[r²SCAN+rVV10] YF3(010) surface, ligand transfer F* + Al(CH3)3 → CH3* + AlF(CH3)2, which hands CH3 to a top Y atom (originally bonded to 8 F), 1.66 nm² surface cell: new C–Y bond length in the product = 2.58 Å